First-principles data

Crystal	Symmetry	Functional	Magnetic moment [μB per atom]
BaMg$_{5}$Al$_{2}$	Immm	r2SCAN	0.00